Simulation summary

Task: estimate the vdW-DF-cx result for Li$_2$PbSi in F$\bar{4}$3m.
Answer: volume per atom 20.7 Å^3/atom